Compound; Space group; System; Method; Remark; Result
C49 ZrSi2; -; dilute limit of P doping; r²SCAN; "it replaces Si; with a chemical potential of -0.01 eV for the replaced atom"; solution energy referenced to the solute's elemental chemical potential -0.13 eV
NiPdGe; P4/nmm, #129; dilute limit of Ga doping; r²SCAN; "it replaces Ge; with a chemical potential of -1.06 eV for the replaced atom"; solution energy referenced to the solute's elemental chemical potential -1.39 eV
LaRu4Sb12; Im-3, #204; dilute limit of Pd doping; r²SCAN; "it replaces Ru; with a chemical potential of -0.98 eV for the replaced atom"; solution energy referenced to the solute's elemental chemical potential -1.88 eV
hexagonal close-packed Re; -; dilute limit of Rh doping; r²SCAN; it replaces Re; "solution energy referenced to the solute's elemental chemical potential -0.55 eV; ΔH_sol at saturation 0.14 eV; volume change -1.3 Å³ per solute atom; strongest solute–vacancy binding energy among neighboring sites 0.01 eV"
YMgCu4; F-43m; dilute In solute; r²SCAN; "it replaces Mg; with a chemical potential of -0.33 eV for the replaced atom"; solution energy referenced to the solute's elemental chemical potential -0.75 eV
Ti3O; P-31c, #163; dilute limit of Rh doping; r²SCAN; "it replaces Ti; with a chemical potential of -0.14 eV for the replaced atom"; solution energy referenced to the solute's elemental chemical potential 0.39 eV
orthorhombic Mo2C; -; dilute limit of Co doping; r²SCAN; "it replaces Mo; with a chemical potential of -0.08 eV for the replaced atom"; solution energy referenced to the solute's elemental chemical potential 1.19 eV
Ru5Si3; Pbam; dilute Se solute; r²SCAN; "it replaces Si; with a chemical potential of -1.32 eV for the replaced atom"; solution energy referenced to the solute's elemental chemical potential 0.40 eV
hexagonal Sb2Te; P-3m1, #164; dilute limit of Hf doping; r²SCAN+rVV10; "it replaces Sb; with a chemical potential of 0.0 eV for the replaced atom"; solution energy referenced to the solute's elemental chemical potential -1.48 eV
CrSi; P213, #198; dilute limit of Sb doping; r²SCAN; "it replaces Si; with a chemical potential of -0.33 eV for the replaced atom"; solution energy referenced to the solute's elemental chemical potential 1.47 eV
rhombohedral Sb; R-3m; dilute Al solute; r²SCAN+rVV10; it replaces Sb; "solution energy referenced to the solute's elemental chemical potential 0.29 eV; ΔH_sol at saturation 0.77 eV; volume change -13.8 Å³ per solute atom"
ThCr2Si2-type SrCo2Si2; -; dilute limit of Ag doping; r²SCAN; "it replaces Co; with a chemical potential of -0.22 eV for the replaced atom"; solution energy referenced to the solute's elemental chemical potential 1.43 eV
Pd3Te2; Cmcm, #63; dilute limit of Mn doping; r²SCAN; "it replaces Pd; with a chemical potential of -0.27 eV for the replaced atom"; solution energy referenced to the solute's elemental chemical potential -0.43 eV
Mo; Im-3m; dilute Pd solute; r²SCAN; it replaces Mo; "solution energy referenced to the solute's elemental chemical potential 0.94 eV; ΔH_sol at saturation 1.06 eV; volume change -0.6 Å³ per solute atom; strongest solute–vacancy binding energy among neighboring sites 0.48 eV"
W3Fe3N; Fd-3m, #227; dilute limit of Si doping; r²SCAN; "it replaces Fe; with a chemical potential of 0.0 eV for the replaced atom"; solution energy referenced to the solute's elemental chemical potential -1.57 eV
Ce2PtIn8; P4/mmm; dilute Au solute; r²SCAN; "it replaces Pt; with a chemical potential of -2.02 eV for the replaced atom"; solution energy referenced to the solute's elemental chemical potential -0.83 eV
Pd7Se2; P21/c, #14; dilute limit of Ta doping; r²SCAN; "it replaces Se; with a chemical potential of -0.8 eV for the replaced atom"; solution energy referenced to the solute's elemental chemical potential -1.42 eV
Cu3Al; Pmmn, #59; dilute limit of Ir doping; r²SCAN; "it replaces Cu; with a chemical potential of -0.07 eV for the replaced atom"; solution energy referenced to the solute's elemental chemical potential -0.67 eV
Sr11In7; Fm-3m; dilute Si solute; r²SCAN; "it replaces In; with a chemical potential of -0.97 eV for the replaced atom"; solution energy referenced to the solute's elemental chemical potential -0.61 eV
1T-TiTe2; P-3m1; dilute Al solute; r²SCAN+rVV10; "it replaces Ti; with a chemical potential of -2.49 eV for the replaced atom"; solution energy referenced to the solute's elemental chemical potential -0.71 eV
Fe3Ge; Pm-3m; dilute B solute on Ge's site; r²SCAN; with a chemical potential of -0.2 eV for the replaced atom; solution energy referenced to the solute's elemental chemical potential 1.16 eV
Ta2Ge; Pnma, #62; dilute substitutional B on the Ge site; r²SCAN; with a chemical potential of -0.87 eV for the replaced atom; solution energy referenced to the solute's elemental chemical potential -0.78 eV
TiW7; Im-3m, #229; dilute limit of Cu doping; r²SCAN; "it replaces W; with a chemical potential of -0.02 eV for the replaced atom"; solution energy referenced to the solute's elemental chemical potential 1.65 eV
Zr5Pb3S; P63/mcm, #193; dilute limit of Al doping; r²SCAN; "it replaces Pb; with a chemical potential of -1.05 eV for the replaced atom"; solution energy referenced to the solute's elemental chemical potential -1.30 eV
Sc5Si3; P63/mcm; dilute P solute; r²SCAN; "it replaces Si; with a chemical potential of -2.16 eV for the replaced atom"; solution energy referenced to the solute's elemental chemical potential -3.55 eV
hexagonal Mn3Sn; P63/mmc; dilute V solute; r²SCAN; "it replaces Mn; with a chemical potential of 0.0 eV for the replaced atom"; solution energy referenced to the solute's elemental chemical potential -0.33 eV
rhombohedral graphite (C); R-3m; dilute Si solute; r²SCAN+rVV10; it replaces C; "solution energy referenced to the solute's elemental chemical potential 4.15 eV; ΔH_sol at saturation 4.79 eV; volume change 8.9 Å³ per solute atom; strongest solute–vacancy binding energy among neighboring sites 7.08 eV"
Ta3B2; P4/mbm, #127; dilute substitutional O on the B site; r²SCAN; with a chemical potential of -1.85 eV for the replaced atom; solution energy referenced to the solute's elemental chemical potential -1.59 eV
Nb; Im-3m; dilute W solute; r²SCAN; it replaces Nb; "solution energy referenced to the solute's elemental chemical potential -0.04 eV; ΔH_sol at saturation 0.08 eV; volume change -2.6 Å³ per solute atom; strongest solute–vacancy binding energy among neighboring sites 0.09 eV"
SrNi4Sn2; I4/mcm; dilute Mg solute; r²SCAN; "it replaces Sr; with a chemical potential of -1.05 eV for the replaced atom"; solution energy referenced to the solute's elemental chemical potential 0.01 eV
Sc2Ru5GaSi2; P4/mbm, #127; dilute limit of As doping; r²SCAN; "it replaces Ga; with a chemical potential of -1.02 eV for the replaced atom"; solution energy referenced to the solute's elemental chemical potential -1.42 eV
SrNi2P2; I4/mmm, #139; dilute limit of Mn doping; r²SCAN; "it replaces Ni; with a chemical potential of -0.71 eV for the replaced atom"; solution energy referenced to the solute's elemental chemical potential -0.73 eV